{"formula": "Sc6Sn2N", "sg": "Fm-3m", "case": "(111) surface, 15.4 Å film", "xc": "LDA", "remark": "doubtful: it includes the strain energy of another functional's geometry", "γ_surf [J/m2]": 1.35}
{"formula": "NbW2Mo", "sg": "Immm", "case": "(010) surface, 9.0 Å film", "xc": "MACE-MPA-0 (machine-learned potential)", "γ_surf [J/m2]": 2.92}
{"formula": "SnPt2Ca2(100)", "sg": "#71", "case": "8.9 Å slab", "xc": "N12", "remark": "doubtful: it includes the strain energy of another functional's geometry", "γ_surf [J/m2]": 0.98}
{"formula": "Sn2V(101)", "sg": "#140", "case": "6.2 Å slab", "xc": "PBEsol", "γ_surf [J/m2]": 1.11}
{"formula": "AlBaGeF(101)", "sg": "#129", "case": "3.9 Å slab", "xc": "r2SCAN+SOC", "remark": "doubtful: it includes the strain energy of another functional's geometry", "γ_surf [J/m2]": 0.65}
{"formula": "Pt2PdB", "sg": "Cmcm", "case": "(100) surface, 8.4 Å film", "xc": "MACE-MPA-0 (machine-learned potential)", "γ_surf [J/m2]": 1.64}
{"formula": "FeMnLaSi2(100)", "sg": "#119", "case": "4.0 Å slab", "xc": "PET-OMat-S (machine-learned potential)", "γ_surf [J/m2]": 1.52}
{"formula": "SrH4N2", "sg": "I41/amd", "case": "(001) surface, 10.9 Å film", "xc": "PBEsol+D3(BJ)", "remark": "doubtful: it includes the strain energy of another functional's geometry", "γ_surf [J/m2]": 0.56}
{"formula": "Ni4CaSb2(100)", "sg": "#136", "case": "11.3 Å slab", "xc": "HSE06", "remark": "doubtful: it includes the strain energy of another functional's geometry", "γ_surf [J/m2]": 0.83}
{"formula": "Co8Au", "sg": "I4/mmm", "case": "(001) surface, 3.5 Å film", "xc": "HISS", "remark": "doubtful: it includes the strain energy of another functional's geometry", "γ_surf [J/m2]": 1.34}
{"formula": "InZn3(001)", "sg": "#63", "case": "8.4 Å slab", "xc": "HSE06", "remark": "doubtful: it includes the strain energy of another functional's geometry", "γ_surf [J/m2]": 0.56}
{"formula": "Pd2SeS3", "sg": "P21", "case": "(100) surface, 11.5 Å film", "xc": "r2SCAN+rVV10", "remark": "doubtful: it includes the strain energy of another functional's geometry", "γ_surf [J/m2]": 0.79}
{"formula": "NiYGe2(001)", "sg": "#63", "case": "8.3 Å slab", "xc": "optPBE-vdW", "remark": "doubtful: it includes the strain energy of another functional's geometry", "γ_surf [J/m2]": 1.01}
{"formula": "Ga2In2STe5(010)", "sg": "#8", "case": "8.3 Å slab", "xc": "r²SCAN", "γ_surf [J/m2]": 0.26}
{"formula": "NbNi8", "sg": "I4/mmm", "case": "(100) surface, 7.5 Å film", "xc": "MACE-MPA-0 (machine-learned potential)", "γ_surf [J/m2]": 2.42}
{"formula": "MnCo3B2", "sg": "Fmm2", "case": "(110) surface, 5.4 Å film", "xc": "MACE-MPA-0 (machine-learned potential)", "γ_surf [J/m2]": 2.57}